Simulation summary

r2SCAN run on Rh-Zn-In compound Rh2ZnIn (P4/mmm, #123), ε_biax = +1% in the (110) plane finished: softest optical mode frequency at q = 0 (negative if unstable) = 122.2 1/cm
HSE06 run on Ta-Cu compound Ta2Cu (P2_1/m, #11) finished: mean atomic volume = 16.1 Å³/atom
LAK run on strontium palladium platinum hydride (Sr2PdPtH8) (C2/m, #12) (remark: doubtful: it includes the strain energy of another functional's geometry) finished: enthalpy of formation = -0.57 eV/atom
HSE06 run on sodium lithium bismuth bromide (NaLi2BiBr6) (R-3, #148) finished: calculated band gap E_g = 4.26 eV
BEEF-vdW run on Ni-Co compound NiCo5 (P2/m, #10), keeping the NiCu5 lattice finished: electronic density of states near the Fermi level (within about 0.2 eV) = 1.200 states/eV per atom, near-E_F spin polarization = -76.54 %, maximum local spin moment = 1.740 μB
evGW0@r²SCAN run on silver indium ditelluride (I-42m, #121) finished: calculated E_g (direct) = 1.974 eV [observed: AgInTe2 (I-42d): smallest direct gap 1.12 eV (300 K, absorption)]
HSE06+D3(BJ) run on S3 Se3 Ti1 Zr2 (P3m1, #156) finished: calculated E_g (direct) = 0.885 eV, harmonic mean of the directional hole effective masses = 0.451 m_0, polycrystalline shear modulus in the Voigt-Reuss-Hill approximation = 34.09 GPa, Hill-averaged Young's modulus = 82.01 GPa, elastic modulus C11 = 143.1 GPa, elastic modulus C12 = 28.59 GPa
HSE06 run on copper titanium bromide (Cu2TiBr6) (R-3, #148) (remark: doubtful: it includes the strain energy of another functional's geometry) finished: enthalpy of formation = -0.95 eV/atom
PBEsol run on divanadium hydride (C222, #21) finished: enthalpy of formation = -0.20 eV/atom
PBEsol run on tungsten niobium carbide (WNbC) (P-3m1, #164) finished: elastic modulus C33 = 501.9 GPa, elastic modulus C44 = 132.1 GPa, directionally averaged bare plasma frequency = 5.300 eV, ab-plane unscreened plasma frequency = 5.229 eV, intraband plasma frequency ω_p (E ∥ c) = 5.441 eV, ρ_0λ averaged over transport directions = 10.93 10⁻¹⁶ Ω m²
PBEsol run on CsGeSb (P3m1) finished: B_0 = 28 GPa
PBEsol run on sodium indate (P6_3/mmc, #194), keeping the NaYO2 lattice finished: static relative permittivity = 15.7